First-principles data

rock-salt InN (space group Fm-3m), F substituting for N, 1 in 16; DFT (PBEsol); substitutional energy -2.2 eV
FePt4Ni3 (space group I4/mmm, #139); PET-OMat-S (machine-learned potential); lowest optical phonon frequency at Γ (imaginary shown as negative) 78.60 cm^-1
TaAu5(110) surface (space group C2/m, #12), d_slab = 11.1 Å; HSE06 hybrid DFT (remark: doubtful: it includes the strain energy of another functional's geometry); surface formation energy 1.3 J m-2
Ca2Pd6Sn (space group P-3m1), (0001) surface, 6.0 Å film; HSE06 hybrid DFT (remark: doubtful: it includes the strain energy of another functional's geometry); surface formation energy 0.8 J m-2
FeCoPt2(100) surface (space group I4/mmm, #139), d_slab = 9.4 Å; BEEF-vdW; calculated energy gap 0.0 eV
ordered Sn0.5GeSi1.5C (space group Pm, #6); DFT (PBEsol); near-Fermi-level density of states (DOS, window half-width ≈ 0.4 eV) 0.284 states/eV per atom
AlSe (space group Cm, #8); rev-vdW-DF2; isotropic shear modulus μ (Hill approximation) 18.23 GPa; E_Hill 45.47 GPa; VRH Poisson's ratio 0.247
ZrNbO4F (space group P2221, #17), nitrogen-on-oxygen substitution (N_O) (next to 1 Nb), 1 of 16 replaced; optPBE-vdW; calculated max. energy gap near EF 1.745 eV; calculated electronic gap between occupied and empty levels 0.566 eV
RbMo3S3 (space group P63/m, #176), manganese-on-molybdenum substitution (Mn_Mo), with 16.7% manganese; r2SCAN+rVV10 (remark: doubtful: the moment doesn't fit the electron count, so bands are partly filled on this k-mesh); calculated electronic gap between occupied and empty levels 0.000 eV
Y4Sn3 (space group I-43d, #220), neutral tin antisite on the yttrium site (Sn_Y), cell size N_atoms = 28; r2SCAN meta-GGA; near-Fermi-level density of states (DOS, window half-width ≈ 0.4 eV) 0.367 states/eV per atom
MgScNi4 (space group F-43m, #216), neutral nickel-site vacancy (V_Ni), cell size N_atoms = 24; optB86b-vdW; near-Fermi-level density of states (DOS, window half-width ≈ 0.4 eV) 0.881 states/eV per atom
NaCuBrI(11-20) surface (space group P3m1, #156), d_slab = 10.8 Å; AM05; surface formation energy 0.1 J m-2
HfIrCoIn (space group F-43m), Zn substituting for Co, 1 in 8; DFT (PBEsol) (remark: doubtful); cell parameter a 6.352 Å; mean distance between the dopant and its 8 nearest neighbours 2.791 Å; lattice volume change on a per-atom basis 0.917 %
LaAl (space group Cmcm, #63); HSE06 hybrid DFT; near-Fermi-level density of states (DOS, window half-width ≈ 0.4 eV) 0.488 states/eV per atom; isotropic shear modulus μ (Hill approximation) 36.99 GPa; E_Hill 90.69 GPa; VRH Poisson's ratio 0.226; speed of sound (longitudinal, polycrystalline) 4.496 km/s; aggregate shear-wave velocity VS 2.675 km/s
Hg2PoTe (space group P4/mmm, #123), arsenic-on-polonium substitution (As_Po), 1 of 8 replaced; PET-MAD-S 1.6 (machine-learned potential); substitutional energy 0.7 eV
CaZnGe (space group P31m), neutral Zn-on-Ge antisite (3-fold site), 27-atom cell; DFT (PBEsol); near-Fermi-level density of states (DOS, window half-width ≈ 0.4 eV) 0.249 states/eV per atom
Ga3Al2N2As3(11-20) surface (space group R3m, #160), d_slab = 7.3 Å; HSE06 hybrid DFT; calculated energy gap 1.9 eV
K2CuNiF6 (space group I4/mmm, #139), barium-on-potassium substitution (Ba_K), 1 of 6 replaced; vdW-DF (remark: doubtful: it includes the strain energy of another functional's geometry); substitutional energy -3.7 eV
In4SbSe3 (space group I4/mmm, #139), neutral selenium-site vacancy (V_Se) (site 1 of 2), supercell size: 32 atoms, reference: pure elements; r2SCAN meta-GGA; E_form 1.9 eV
Sr2AgGa4Ge3 (space group C222, #21); r2SCAN meta-GGA; near-Fermi-level density of states (DOS, window half-width ≈ 0.4 eV) 0.280 states/eV per atom
Sr2GdO4 (space group Pbam); DFT (PBEsol); near-Fermi-level density of states (DOS, window half-width ≈ 0.4 eV) 0.421 states/eV per atom; isotropic shear modulus μ (Hill approximation) 43.36 GPa; E_Hill 113.4 GPa; maximum local spin moment 6.609 μB; VRH Poisson's ratio 0.308; speed of sound (longitudinal, polycrystalline) 5.103 km/s
Pb2CdSnTe4(110) surface (space group P4mm, #99), d_slab = 6.3 Å; DFT-LDA; E_vac − E_CBM 4.4 eV
CuInGe2O6 (space group R3), Sb substituting for Ge (site 1 of 2), 1 in 8; r2SCAN meta-GGA; cell parameter a 5.201 Å; c lattice constant 13.42 Å; lattice volume change on a per-atom basis 3.480 %
Gd3CI3 (space group P21/m, #11), zirconium-on-gadolinium substitution (Zr_Gd) (3-fold site), 1 of 12 replaced; HSE06 hybrid DFT; total spin magnetic moment of the cell 80.07 μB; maximum local spin moment 7.150 μB